DFT results

crystal; symmetry; functional; result
silver gold mercury sulfide (AgAuHg2S2); P-1, #2; r2SCAN meta-GGA; "density 8.755 g/cm³; mean distance to the nearest neighbour 2.372 Å; mean distance from Ag to its 2 nearest neighbours 2.399 Å"
magnesium silver bismuth antimonide (Mg2Ag2BiSb); Imma, #74; r2SCAN meta-GGA; "density 7.193 g/cm³; mean distance to the nearest neighbour 2.939 Å; lattice constant a 6.298 Å; lattice constant b 6.323 Å; lattice constant c 13.80 Å; mean distance from Bi to its 9 nearest neighbours 3.066 Å"